Simulation summary

[PET-OMat-S (machine-learned potential)] N3 Si2 Zr1 (#164): compression modulus = 222 GPa
[GGA-PBEsol] zinc-blende GaAs (#216), -1.5% biaxial strain in the (111) plane: compression modulus = 78 GPa [measured: unstrained GaAs (zincblende, F-43m): bulk modulus 75.5 GPa (300 K)]